Computed values

[r²SCAN] CoNiCu2 (R3m): interband ε2 (3 eV) = 11, interband ε2 (5 eV) = 4.6
[r²SCAN] ZrNb4 (C2/m): interband ε2 (0.5 eV) = 159, interband ε2 (0.75 eV) = 56, interband ε2 (1 eV) = 31, interband ε2 (1.25 eV) = 23, interband ε2 (1.5 eV) = 17, interband ε2 (2 eV) = 14
[r²SCAN] TiTa2B4 (Immm): interband ε2 (3 eV) = 15, interband ε2 (5 eV) = 10
[r²SCAN] Y4AuGa12 (Im-3m): interband ε2 (0.5 eV) = 110, interband ε2 (0.75 eV) = 70, interband ε2 (1 eV) = 59, interband ε2 (1.25 eV) = 46, interband ε2 (1.5 eV) = 39, interband ε2 (2 eV) = 31